First-principles data

ordered AlSb0.5As0.5 (P-4m2, no. 115), Mo interstitial defect, atomically ordered alloy
functional: DD-RSH-CAM
remark: a lower state may be missing; spin-orbit coupling matters here, and is left out; less sure for a partly filled d or f shell; a charge may not be stable; this method missed its lab check
charge-state transition level (2+/+) referenced to the VBM: 0.22 eV
charge-state transition level (2+/+) under the CBM: 1.20 eV